crystal & space group & system & method & remark & result \\
\hline
Rb$_2$NiCl$_5$ & I4mm, tetragonal & - & PET-OMat-S (machine-learned potential) & - & cell volume per atom 30.9 A^3/atom \\
Mg$_3$SSe$_2$ & Immm, orthorhombic & (010) slab, 10.7 Å thin film & BEEF-vdW & - & electron affinity 3.27 eV \\
FrK$_2$As & Fm$\bar{3}$m, cubic & - & DFT-PBEsol & - & formation energy -0.25 eV per atom \\
YLuSc$_2$O$_6$ & R3, rhombohedral & V$_{Lu}^{×}$, relative to the pure elements, supercell of 40 atoms & r2SCAN+D3(BJ) & - & formation energy E$_f$ 14.26 eV \\
MgTi2Sn & P4/mmm & Au substituting for Mg, 1 in 8 & DFT-PBEsol & - & substitution energy E$_{sub}$ -0.79 eV \\
Ca$_3$YHf$_2$As$_6$ & C2/m, monoclinic & - & HSEsol & - & D(E) averaged from about 0.4 eV below to about 0.4 eV above E$_F$ 0.223 states/eV per atom \\
B2 VRu & - & Fe$_{V}$, substituted fraction x = 1/16 & DFT-r2SCAN & doubtful: the cells may be in different spin or electronic states, so their differences needn't come from the stated change & a-axis length 2.992 angstrom; relative change in volume per atom 0.583 % \\
TiTaSn$_4$ & I4/mcm, tetragonal & Zr$_{Ta}$, substituted fraction x = 1/4 & DFT-HSE06 & - & D(E) averaged from about 0.4 eV below to about 0.4 eV above E$_F$ 0.468 states/eV per atom \\
Al6Ge5 & R-3c & Mg substituting for Al, 1 in 24 & rev-vdW-DF2 & doubtful: it includes the strain energy of another functional's geometry & substitution energy E$_{sub}$ 0.23 eV \\
FeCu3O6 & Cmmm & - & DFT-HSE06 & not the ground state & highest spin magnetic moment among all atomic sites 3.566 Bohr magnetons \\
Be$_2$CuGaTe$_4$ & I$\bar{4}$2m, tetragonal & I$_{Te}$, substituted fraction x = 1/16 & DFT-PBEsol & - & substitution energy E$_{sub}$ 0.99 eV \\
Ba$_2$SrB$_2$O$_6$ & C2/m, monoclinic & Ba$_{i}^{×}$, 33 atoms per supercell & DFT-HSE06 & - & calculated largest spacing between adjacent energy levels near the Fermi level 3.096 eV; calculated HOMO-LUMO energy gap ΔE$_{HL}$ 3.096 eV \\